Simulation summary

We ran rev-vdW-DF2 on a lone P ad-atom directly on TaC(100), with no layer in between (remark: not checked against measurements) and found that its Ead, free-atom reference (negative for exothermic adsorption) is -4.302 eV.

When CH2C(O)CHC(CH2)O adsorbed on Ir(100) is calculated with r2SCAN+rVV10//rev-vdW-DF2 (remark: the same calculation in rev-vdW-DF2 missed its lab check), the E_form (ref. CH4(g), H2O(g), H2(g)) is 4.05 eV.